Calculated properties

1. NH2-terminated α-cristobalite SiO2(101) (4.9 NH2/nm²), band of the C-C stretch of CH3 bonded to C (mixed with the N-C stretch of CH3 bonded to N; 2 modes per cell) at the reacting site after the step N-H* + Hf(NEtMe)4 → N-Hf(NEtMe)3* + HNEtMe, 1.6 nm² cell: r2SCAN+rVV10 (remark: one of several forms of this termination; the product may have lower forms) average bond length for the stretching mode 1.521 angstrom, Cartesian spring constant between the bonded atoms along the internuclear axis 18.4 eV/Å², weight of the assigned motion in the band 27 %
2. clean Si(001)-2×1, band of the As-H stretch of AsH2 bonded to Ge (the lower in wavenumber of 2 such; one mode per cell) at the reacting site after the step AsH3(g) → AsH2* + H* (at neighbouring atoms of two dimers in one row (bare Ge and bare Ge)), 2.4 nm² cell: r2SCAN+rVV10 (remark: the product may have lower forms) average bond length for the stretching mode 1.527 angstrom, Cartesian spring constant between the bonded atoms along the internuclear axis 16.2 eV/Å²